Computed values

Compound, Symmetry, Case, Theory, Remark, Result
In2Ga3P2Sb3, Cm, "(010) surface, 6.4 Å film", DFT-HSE06, -, E_vac − E_CBM 4.47 eV
PdHg (001) surface, P2₁3, 13.0 Å film, BLYP, doubtful: it includes the strain energy of another functional's geometry, surface energy per unit area 0.52 J/m2
Ca₃ZrPd₄ (110) surface, P4/mmm, 4.8 Å film, HISS, -, vacuum work function 2.97 eV
SrCrMn₂F₈, Cmmm, -, DFT (LDA), not the ground state, maximum local spin moment 4.601 μB